Computed values

## low-density a-InGaZnO₄ model with ρ = 5.24 g·cm⁻³, O atom (bonded to 2 In and 1 Ga at 1.85 to 2.10 Å), defect-free, quenched sample 8
HSE06 on r2SCAN geometries results
remark: such values missed their lab check; a learned potential made the glass
quadrupole coupling C_Q of ¹⁷O: 5.32 MHz